Ca₃In₂Ga₂ intermetallic (#12) was studied in r2SCAN meta-GGA, where its elastic constant (C46) equals 3.5 GPa.
Within r2SCAN meta-GGA, Rb₂IClF₆ (#1) is found to have an electrons per atom (filled shells, Rb 4p) of 6.0, a band centre from the valence band top (filled shells, Rb 4p) of -8.55 eV, an electrons per atom (filled shells, I 5p) of 1.8, a band centre from the valence band top (filled shells, I 5p) of -6.96 eV, an electrons per atom (filled shells, Cl 3p) of 5.7 and a band centre from the valence band top (filled shells, Cl 3p) of -0.18 eV.
Sr₂SnS₃F₂ (#62) was studied in r2SCAN meta-GGA, where its mean Bader basin volume (Sr) equals 17.4 Å³, its mean Bader basin volume (Sn) equals 17.0 Å³, its mean Bader basin volume (S) equals 29.6 Å³ and its mean Bader basin volume (F) equals 14.0 Å³.
Tl₆BrCl₅ (#12) was studied in r²SCAN+rVV10, where its band centre from the valence band top (filled shells, Cl 3p) equals -2.32 eV.
Within r2SCAN meta-GGA, copper indium zirconium sulfide (CuInZrS₃) (#11) is found to have a hole mass (along b) of 0.90 m_e, a hole mass (at 9° from [101]) of 1.3 m_e and a hole mass (at 6° from [10−1]) of 3.2 m_e.
Within r2SCAN meta-GGA, hafnium zirconium ruthenium silicide (HfZr₂Ru₅Si₂) (#127) is found to have a reflectance (450 nm) of 51 %, a reflectance (550 nm) of 53 %, a reflectance (633 nm) of 54 % and a reflectance (650 nm) of 54 %.
BiIn2S4 (Imma) was studied in r²SCAN+rVV10, where its elastic constant (C11) equals 76.6 GPa, its elastic constant (C12) equals 52.1 GPa, its elastic constant (C13) equals 49.3 GPa, its elastic constant (C22) equals 77.5 GPa, its elastic constant (C23) equals 59.7 GPa and its elastic constant (C33) equals 72.3 GPa.
Within r²SCAN+rVV10 shifted to the HSE06 gap, Hg4AsI5 (Cmce) is found to have a refractive index at long wavelengths of 2.57, an electronic permittivity of 6.60, a refractive index at 589 nm of 2.90, a birefringence at long wavelengths of 0.104, a birefringence at 589 nm of 0.168 and an onset of direct absorption at 1 per μm of 2.33 eV.
MnAg2Zn4 (Cmmm) was studied in r2SCAN meta-GGA, where its reflectance (450 nm) equals 71 %, its reflectance (550 nm) equals 64 %, its reflectance (633 nm) equals 65 % and its reflectance (650 nm) equals 65 %.
Within r2SCAN meta-GGA, ZrNi₁₅In₄ intermetallic (#123) is found to have a net moment of 0.17 μB per atom.
Within r2SCAN meta-GGA, TiMo₇ intermetallic (#166) is found to have a colour CIELAB (L*) of 82, a colour CIELAB (a*) of 1, a colour CIELAB (b*) of 2 and a colour CIELAB (C*) of 2.
MnAuZn2 (I4/mmm) was studied in r2SCAN meta-GGA, where its reflectance (450 nm) equals 44 %, its reflectance (550 nm) equals 51 %, its reflectance (633 nm) equals 58 % and its reflectance (650 nm) equals 59 %.
Within r2SCAN meta-GGA, Y₂Rh₂Ga intermetallic (#71) is found to have a volume of 19.9 Å³ per atom.
Within r²SCAN+SOC, K₃Zr(SO₄)F₅·H₂O (#14) is found to have a valence spin splitting of 0.00 meV, a valence spin splitting coefficient α of 0.00 eV Å, a conduction spin splitting of 0.00 meV and a conduction spin splitting coefficient α of 0.00 eV Å.
potassium silver mercury bromide (KAgHgBr₄) (#11) was studied in r²SCAN+rVV10, where its field gradient Vzz (K) equals -0.69 ×10²¹ V/m², its field gradient's asymmetry (K) equals 0.01, its quadrupole coupling size (K) equals 1.01 MHz, its highest NQR line (K) equals 0.505 MHz, its field gradient Vzz (Ag) equals -3.70 ×10²¹ V/m² and its field gradient's asymmetry (Ag) equals 0.63.
NpOsPN (#129) was studied in r2SCAN meta-GGA, where its resistivity times mean free path along worst axis equals 34.7 ×10⁻¹⁶ Ω m² and its spin polarisation of current equals -13 %.
Within r2SCAN meta-GGA, ZrRuIrGa intermetallic (#216) is found to have a mean Bader charge (Zr) of 1.71 e, a mean Bader charge (Ru) of -0.72 e, a mean Bader charge (Ir) of -1.44 e and a mean Bader charge (Ga) of 0.45 e.
Within r²SCAN+U, MnCmTeO₆ (#15) is found to have a hole mass (at 15° from [10−1]) of 4.0 m_e, a hole mass (along b) of 7.9 m_e and a hole mass (at 20° from [101]) of 18 m_e.
NH₄NiWSe₄ (#1) was studied in r²SCAN+rVV10, where its field gradient Vzz (N) equals -0.40 ×10²¹ V/m², its field gradient's asymmetry (N) equals 0.68, its quadrupole coupling size (N) equals 0.197 MHz, its highest NQR line (N) equals 0.181 MHz, its field gradient Vzz (Ni) equals -14.2 ×10²¹ V/m² and its field gradient's asymmetry (Ni) equals 0.23.
Within r2SCAN meta-GGA, Sc₆InGa₂ intermetallic (#71) is found to have a resistivity times mean free path along worst axis of 60.5 ×10⁻¹⁶ Ω m².
cesium calcium cerium sulfide (Cs₃CaCe₂S₆) (#12) was studied in r²SCAN+rVV10, where its energy of formation equals -2.05 eV per atom.
Within r2SCAN meta-GGA, K2Cd2IrO6 (C2/m) is found to have a nearest neighbours (Ir–O) of 1.94 Å, a nearest neighbours (Cd–O) of 2.29 Å and a nearest neighbours (K–O) of 2.66 Å.
TiV₂Ir intermetallic (#40) was studied in r2SCAN meta-GGA, where its plasma frequency equals 3.18 eV, its rms Fermi velocity equals 2.71 ×10⁵ m/s, its resistivity times mean free path equals 14.2 ×10⁻¹⁶ Ω m², its lowest plasma frequency equals 2.89 eV, its highest plasma frequency equals 3.40 eV and its resistivity times mean free path along best axis equals 12.7 ×10⁻¹⁶ Ω m².
K₃Pu(PO₄)₂ (#11) was studied in r2SCAN meta-GGA, where its energy above hull equals 0.0 meV/atom, its cohesive energy equals 5.27 eV/atom, its density equals 4.56 g/cm³ and its formation energy with spin-orbit coupling equals -2.737 eV/atom.